Simulation summary

compound; space group; theory; result
As2CoMg2Ni; Ibam; r²SCAN; "plasma energy ħω_p 2.48 eV; root mean square (RMS) electron velocity on the Fermi surface 2.76 ×10⁵ m/s; ρ·λ 24.1 ×10⁻¹⁶ Ω m²; plasma frequency along the direction where it is lowest 2.02 eV; largest principal plasma frequency 2.86 eV; ρλ product along the best axis 18.2 ×10⁻¹⁶ Ω m²"
Y2Au3Zn4Ga; P-4m2; r²SCAN; "electric field gradient Vzz at Y 5.27 ×10²¹ V/m²; EFG asymmetry parameter η at the Y site 0.07; electric field gradient Vzz at Ga -4.13 ×10²¹ V/m²; EFG asymmetry parameter η at the Ga site 0.00; Ga quadrupolar coupling magnitude 17.1 MHz; maximum gallium nuclear quadrupole resonance (NQR) frequency 8.55 MHz"